DFT results

Crystal; System; Method; Remark; Transition-state level, with the zero of energy at the separated reactants [eV]; E_a from the adsorbed state [eV]
a-SiO2 (4.1 OH/nm²); "reaction [C5H13O2Si]* + Ru(chd)(CO)3 → [C5H13O2Si]Ru(chd)(CO)2* + CO (Ru(chd)(CO)3 = tricarbonyl(1,3-cyclohexadiene)ruthenium) at a full inhibitor layer of trimethoxy(propyl)silane (bound by Si(nPr)(OMe)3 + H* → SiC5H13O2* + CH4O; 2.8 per nm²), in-plane cell area 1.45 nm²"; optB88-vdW//r²SCAN+rVV10; "not checked against measurements; an unconfirmed saddle; one patch of a glass that a learned potential made; the slab has a lower form"; 1.16; 1.94